Simulation summary

According to r2SCAN with HSE06 band edges, V on Zr's site in cubic BaZrO3 (space group Pm-3m) (in the growth that favours it most) has an E_f(q = +1, EF = E_VBM) of -1.79 eV, an E_f(q = 0, EF = E_VBM) of 0.77 eV, an E_f(q = -1, EF = E_VBM) of 3.84 eV and an E_f(q = -2, EF = E_VBM) of 7.75 eV. According to r2SCAN with HSE06 band edges, substitutional Ce in cubic diamond (C) (under the most favorable growth conditions for the defect) has an E_f(q = +2, EF = E_VBM) of 16.44 eV, an E_f(q = +1, EF = E_VBM) of 17.24 eV, an E_f(q = 0, EF = E_VBM) of 18.81 eV and an E_f(q = -1, EF = E_VBM) of 23.60 eV. According to r2SCAN with HSE06 band edges, interstitial Nb in InNbO4 (space group P2/c) (in the growth that favours it most) has an E_f(q = -1, EF = E_VBM) of 8.21 eV. According to r2SCAN with HSE06 band edges, a Hf-on-Si antisite defect in HfSrSi3O9 (space group P-6c2, No. 188) (under the most favorable growth conditions for the defect) has an E_f(q = +1, EF = E_VBM) of 1.68 eV, an E_f(q = 0, EF = E_VBM) of 2.65 eV, an E_f(q = -1, EF = E_VBM) of 8.81 eV and an E_f(q = -2, EF = E_VBM) of 15.00 eV. According to r2SCAN with HSE06 band edges, O vacancy in Hf3O3N2 (space group Cmcm) (site 8f at 0 0.04 0.12, in the growth that favours it most) (remark: further charges may be stable) has an E_f(q = +2, EF = E_VBM) of -2.69 eV, an E_f(q = +1, EF = E_VBM) of -0.58 eV, an E_f(q = 0, EF = E_VBM) of 2.15 eV and an E_f(q = -1, EF = E_VBM) of 6.29 eV. According to r2SCAN with HSE06 band edges, a Cl-on-O substitution in BiBa2O4 (space group P1, No. 1) (1a site (0.63, 0.63, 0.18), most favorable growth conditions for the defect) has an E_f(q = +1, EF = E_VBM) of 1.19 eV. At the r2SCAN+rVV10 with HSE06 band edges level, a S-on-F substitution in SnPO3F (space group P21/c, No. 14) (under the most favorable growth conditions for the defect) shows an E_f(q = 0, EF = E_VBM) of 1.35 eV. According to r2SCAN with HSE06 band edges, a N-on-O substitution in Ca3SiO (space group Imma, No. 74) (under the most favorable growth conditions for the defect) (remark: Its formation energy is below zero at every Fermi level, so either the crystal takes up this defect in bulk, or a competing phase that would limit it isn't listed) has an E_f(q = 0, EF = E_VBM) of -0.14 eV and an E_f(q = -1, EF = E_VBM) of -0.14 eV. According to r2SCAN with HSE06 band edges, interstitial H in CdZnO2 (space group Pna21) (in the growth that favours it most) has an E_f(q = 0, EF = E_VBM) of 0.55 eV. According to r2SCAN with HSE06 band edges, a native Ti interstitial in Ti2Ba3O7 (space group Fmm2, No. 42) (under the most favorable growth conditions for the defect) (remark: further charges may be stable) has an E_f(q = +4, EF = E_VBM) of -10.30 eV. At the r2SCAN with HSE06 band edges level, interstitial Ti in wurtzite AlN (space group P63mc) (in the growth that favours it most) shows an E_f(q = +3, EF = E_VBM) of -1.26 eV and an E_f(q = +2, EF = E_VBM) of 1.10 eV. At the r2SCAN with HSE06 band edges level, an Al-on-Ge antisite defect in Al4GeO8 (space group C2/m, No. 12) (under the most favorable growth conditions for the defect) (remark: further charges may be stable) shows an E_f(q = 0, EF = E_VBM) of 1.08 eV and an E_f(q = -1, EF = E_VBM) of 3.01 eV. According to r2SCAN with HSE06 band edges, an Al-on-Ge antisite defect in topaz-type Al2GeO4F2 (under the most favorable growth conditions for the defect) (remark: further charges may be stable) has an E_f(q = 0, EF = E_VBM) of 1.04 eV. According to r2SCAN with HSE06 band edges, a Cl-on-O substitution in NbLi3O4 (space group P2/c, No. 13) (Wyckoff site 4g, x = 0.26, y = 0.14, z = 0.02, growth conditions minimizing the defect's E_form) (remark: further charges may be stable) has an E_f(q = +1, EF = E_VBM) of -2.13 eV. According to r2SCAN with HSE06 band edges, a S-on-Cl substitution in UO2Cl2 (space group Pnma, No. 62) (reservoirs: phases into which the host would decompose) has an E_f(q = +2, EF = E_VBM) of 0.23 eV. At the r2SCAN with HSE06 band edges level, a native O interstitial in Bi2CaO4 (space group C2/m, No. 12) (under the most favorable growth conditions for the defect) shows an E_f(q = +2, EF = E_VBM) of 0.10 eV.